Simulation summary

Q³ α-cristobalite SiO2(101) surface (4.9 SiOH nm⁻²), band of the O-H stretch of hydrogen-bonded OH bonded to Si (one mode per cell) at the reacting site after the step Zn-O-H* + Hf(NMe2)4 → Zn-O-Hf(NMe2)3* + HNMe2 (earlier: ZnMe2 binds at O-H and loses Me as CH4, then H2O replaces the grafted group's Me with OH, releasing CH4), cell area 1.6 nm²; r2SCAN+rVV10 (remark: such values missed their lab check in r2SCAN+rVV10; the product may have lower forms); harmonic wavenumber: 2831 cm-1; harmonic wavenumber with D in place of H: 2074 cm-1